## BeMg2ZnSeTe3 (Amm2)
HSE06 hybrid DFT results
conduction-band effective mass: 0.19 m_0

## manganese zinc carbide Mn$_3$ZnC (Pm$\bar{3}$m, no. 221), biaxial ε$_∥$ = -1.2%, (110) plane
r2SCAN meta-GGA results
DOS near E$_F$ (about ±0.2 eV): 0.381 states/eV per atom
DOS spin polarization near E$_F$: -13.97 %
largest atomic spin magnetic moment: 3.173 μB
strain energy E$_s$: 3.234 meV/atom
mean biaxial stress (tension positive): -3.615 GPa
expt.: unstrained Mn3ZnC (cubic, Pm-3m): ordered moment 1.6 μB (for Mn, ferromagnetic cubic phase, between 233 K and 380 K)

## CaB$_2$HfO$_6$ (R$\bar{3}$c, no. 167)
HISS+SOC results
calculated minimum direct band gap: 8.005 eV

## CdPb3Te4 (Pmm2)
SCAN results
remark: doubtful: the gap is so narrow that the bands may be inverted
hole effective mass (harmonic mean over directions): 0.107 m_0